The reaction Si-N + HF → Si-F + H-N of one molecule with one Si-N bond in Si4O5N2 with an amorphous structure (one representative bond, length 1.73 Å, reacting Si center with 2 O and 2 N neighbors, departing N with 3 Si at 107° and 129° relative to the bond) was studied in PBE0-D3(BJ) on r2SCAN+rVV10 geometries (remark: not checked against measurements; a learned potential made the glass), where its pre-reaction complex (PRC) formation energy from the free gas molecule and the empty glass host equals -0.35 eV. The reaction Si-F + NH3 → Si-NH2 + HF of one molecule with one Si-F bond in fluorinated silicate glass (SiOF) containing 7 at.% F (Si36F8O68 cell) (one representative site, reacting bond 1.58 Å, attacked Si coordinated by F (1.58 Å) and 3 O (1.60, 1.61, 1.61 Å), leaving F by 1 Si) was studied in PBE0-D3(BJ) on r2SCAN+rVV10 geometries (remark: not checked against measurements; the glass is a bond-switching model), where its pre-reaction complex (PRC) formation energy from the free gas molecule and the empty glass host equals -0.32 eV. The reaction Si-CH3 + HCl → Si-Cl + CH4 of one molecule with one Si-CH3 bond in porous carbon-doped oxide (SiCOH) with a methyl-to-silicon ratio of 2:3 (Si27C18O45H54 supercell) (single typical site: bond length 1.83 Å, Si under attack with 3 O and 1 C neighbors, departing C with 3 H and 1 Si neighbors and angles to the bond of 110°, 111° and 111°) was studied in PBE0-D3(BJ) on r2SCAN+rVV10 geometries (remark: not checked against measurements; the glass is a bond-switching model), where its pre-reaction complex (PRC) formation energy from the free gas molecule and the empty glass host equals -0.40 eV. Within r2SCAN on r2SCAN+rVV10 geometries, the reaction Si-N + H2O → Si-OH + H-N of one molecule with one Si-N bond in amorphous hydrogenated silicon nitride (SiN:H) with 20 atomic percent hydrogen (simulation cell Si44N62H26) (one representative bond, d(Si–N) = 1.76 Å, forming ∠Si–N–Si = 120° and 122°, attacked Si bound to 4 N, leaving N to 3 Si) (remark: not checked against measurements; the glass is a bond-switching model) is found to have a pre-reaction complex (PRC) formation energy from the free gas molecule and the empty glass host of -0.14 eV. Within r2SCAN+rVV10, the reaction Ca-O + H2O → Ca-OH + H-O of one molecule with one Ca-O bond in CaMgSi2O6 with an amorphous structure (at one 2.45 Å bond picked for a low transition state and for a low product, with the attacked Ca bonded to 5 O, and the leaving O to 1 Si, 1 Mg and 1 Ca at angles of 98° and 137° to the bond) (remark: not checked against measurements; a learned potential made the glass; other bonds change too; the search is unsure in glasses with a metal) is found to have a pre-reaction complex (PRC) formation energy from the free gas molecule and the empty glass host of -0.82 eV. The reaction Si-O + HF → Si-F + H-O of one molecule with one Si-O bond in amorphous phosphosilicate with a 1:8 phosphorus-to-silicon atom ratio (represented by Si32P4O74) (one bond chosen as representative, 1.6 Å long, coordination 4 O at the attacked Si and 2 Si at the leaving O, angle at that O 156°) was studied in PBE0-D3(BJ) on r2SCAN+rVV10 geometries (remark: not checked against measurements; the glass is a bond-switching model), where its pre-reaction complex (PRC) formation energy from the free gas molecule and the empty glass host equals -0.43 eV. Within PBE0-D3(BJ) on r2SCAN+rVV10 geometries, the reaction Si-C + H2 → Si-H + H-C of one molecule with one Si-C bond in non-crystalline SiOCN with 11 atom % H (represented by Si40O40N18C10H14) (at one 1.83 Å bond picked as typical, with the attacked Si bonded to 1 O, 1 N and 2 C, and the leaving C to 4 Si at angles of 105°, 107° and 117° to the bond) (remark: not checked against measurements; the glass is a bond-switching model) is found to have a pre-reaction complex (PRC) formation energy from the free gas molecule and the empty glass host of -0.16 eV. The reaction Si-N + H2O → Si-OH + H-N of one molecule with one Si-N bond in silicon-rich hydrogenated amorphous silicon nitride (SiN:H) with 13% H (modelled as Si52N56H16) (at one 1.73 Å bond picked as typical, with the attacked Si bonded to 1 H, 2 N and 1 Si, and the leaving N to 3 Si at angles of 108° and 127° to the bond) was studied in PBE0-D3(BJ) on r2SCAN+rVV10 geometries (remark: not checked against measurements; the glass is a bond-switching model; other bonds change too), where its pre-reaction complex (PRC) formation energy from the free gas molecule and the empty glass host equals -0.58 eV. Within PBE0-D3(BJ) on r2SCAN+rVV10 geometries, the reaction Si-O + HF → Si-F + H-O of one molecule with one Si-O bond in Si2N2O with an amorphous structure (single site chosen for a low-energy transition state: bond length 1.63 Å, Si under attack with 3 O and 1 N neighbors, departing O with 2 Si neighbors and a bond angle of 122°) (remark: not checked against measurements; a learned potential made the glass) is found to have a pre-reaction complex (PRC) formation energy from the free gas molecule and the empty glass host of -0.48 eV. The reaction Si-N + HBr → Si-Br + H-N of one molecule with one Si-N bond in hydrogenated amorphous silicon carbonitride (SiCN:H) with 39% H (modelled as Si36N22C28H54) (at one 1.77 Å bond picked as typical, with the attacked Si bonded to 3 N and 1 C, and the leaving N to 3 Si at angles of 118° and 122° to the bond) was studied in PBE0-D3(BJ) on r2SCAN+rVV10 geometries (remark: not checked against measurements; the glass is a bond-switching model; the molecule is no longer intact at the start), where its pre-reaction complex (PRC) formation energy from the free gas molecule and the empty glass host equals -0.78 eV. The reaction Si-C + HF → Si-F + H-C of one molecule with one Si-C bond in hydrogenated amorphous silicon carbide (SiC:H) with 42% H (modelled as Si40C44H60) (at one 1.91 Å bond picked for a low product, with the attacked Si bonded to 1 H and 3 C, and the leaving C to 1 H and 3 Si at angles of 101°, 103° and 131° to the bond) was studied in r2SCAN+rVV10 (remark: not checked against measurements; the glass is a bond-switching model), where its pre-reaction complex (PRC) formation energy from the free gas molecule and the empty glass host equals -0.32 eV. Within PBE0-D3(BJ) on r2SCAN+rVV10 geometries, the reaction Hf-N + NH3 → Hf-NH2 + H-N of one molecule with one Hf-N bond in Hf2Si2O5N2 with an amorphous structure (one 2.06 Å bond chosen for a low-energy saddle point, first shell 3 O + 2 N around the attacked Hf and 4 Hf around the leaving N, whose remaining bonds make angles of 94°, 103° and 136° with that bond) (remark: not checked against measurements; a learned potential made the glass; the search is unsure in glasses with a metal) is found to have a pre-reaction complex (PRC) formation energy from the free gas molecule and the empty glass host of -1.45 eV. The reaction As-Se + H2O → As-OH + H-Se of one molecule with one As-Se bond in As2Se3 with an amorphous structure (single 2.52 Å bond picked for low TS energy, attacked As 3-fold coordinated by Se, leaving Se 2-fold coordinated by As, bond angle at that Se 87°) was studied in rev-vdW-DF2 on r2SCAN+rVV10 geometries (remark: not checked against measurements; a learned potential made the glass; includes a lasting rearrangement of the glass), where its pre-reaction complex (PRC) formation energy from the free gas molecule and the empty glass host equals -0.16 eV. The reaction Si-C + H2 → Si-H + H-C of one molecule with one Si-C bond in non-crystalline SiBCN with 8 atom % H (represented by Si28B24N54C8H10) (single bond of length 1.82 Å chosen for a low saddle-point energy, nearest neighbours 3 N and 1 C for the attacked Si, 1 B and 2 Si for the leaving C, angles to the bond at the latter 106° and 133°) was studied in r2SCAN+rVV10 (remark: not checked against measurements; the glass is a bond-switching model; other bonds change too; this glass's gap and easiest reactions may be those of defects; counted from a lower form of the glass), where its pre-reaction complex (PRC) formation energy from the free gas molecule and the empty glass host equals -0.18 eV. Within r2SCAN on r2SCAN+rVV10 geometries, the reaction Si-O + H2O → Si-OH + H-O of one molecule with one Si-O bond in amorphous silicon oxycarbide with 9% C and no H (modelled as Si42C10O64) (at one 1.67 Å bond picked for a low transition state, with the attacked Si bonded to 4 O, and the leaving O to 2 Si at an angle of 133° to the bond) (remark: not checked against measurements; the glass is a bond-switching model; other bonds change too) is found to have a pre-reaction complex (PRC) formation energy from the free gas molecule and the empty glass host of -0.67 eV. Within r2SCAN on r2SCAN+rVV10 geometries, the reaction B-O + H2 → B-H + H-O of one molecule with one B-O bond in borophosphosilicate glass with three B and two P to 14 Si (modelled as Si28B6P4O75) (at one 1.35 Å bond picked for a low transition state, with the attacked B bonded to 3 O, and the leaving O to 1 B and 1 Si at an angle of 134° to the bond) (remark: not checked against measurements; the glass is a bond-switching model) is found to have a pre-reaction complex (PRC) formation energy from the free gas molecule and the empty glass host of 0.24 eV. The reaction Si-C + HCl → Si-Cl + H-C of one molecule with one Si-C bond in Si32C16O48H32 supercell representing OSG (SiCOH) with one CH2 bridge per three oxygen bridges (one site picked for a low-lying TS, d(Si–C) = 1.87 Å, attacked Si bound to 2 O + 2 C, leaving C to 2 H + 2 Si, ∠Si–C–X = 108°, 108°, 120°) was studied in r2SCAN+rVV10 (remark: not checked against measurements; the glass is a bond-switching model), where its pre-reaction complex (PRC) formation energy from the free gas molecule and the empty glass host equals -0.32 eV. The reaction Si-O + NH3 → Si-NH2 + H-O of one molecule with one Si-O bond in MgSiO3 with an amorphous structure (at one 1.56 Å bond picked for a low transition state and for a low product, with the attacked Si bonded to 4 O, and the leaving O to 1 Si and 1 Mg at an angle of 135° to the bond) was studied in PBE0-D3(BJ) on r2SCAN+rVV10 geometries (remark: not checked against measurements; a learned potential made the glass; other bonds change too; the search is unsure in glasses with a metal), where its pre-reaction complex (PRC) formation energy from the free gas molecule and the empty glass host equals -1.20 eV. The reaction Si-CH3 + H2O → Si-OH + CH4 of one molecule with one Si-CH3 bond in Si30C10O55H30 model of organosilicate glass (SiCOH) with a methyl-to-silicon ratio of 1:3 (at one 1.83 Å bond picked as typical, with the attacked Si bonded to O at 1.61, O at 1.62, O at 1.64 and C at 1.83 Å, and the leaving C to 3 H and 1 Si at angles of 110°, 111° and 112° to the bond) was studied in r2SCAN on r2SCAN+rVV10 geometries (remark: not checked against measurements; the glass is a bond-switching model), where its pre-reaction complex (PRC) formation energy from the free gas molecule and the empty glass host equals -0.18 eV. Within r2SCAN+rVV10, the reaction Si-Si + H2 → Si-H + H-Si of one molecule with one Si-Si bond in hydrogenated amorphous silicon, with 10% H (modelled as H12Si108) (at one 2.44 Å bond picked as typical, with the attacked Si bonded to 4 Si, and the leaving Si to 4 Si at angles of 99°, 107° and 132° to the bond) (remark: not checked against measurements; a learned potential made the glass; some cells of the glass have a lower form) is found to have a pre-reaction complex (PRC) formation energy from the free gas molecule and the empty glass host of 0.23 eV.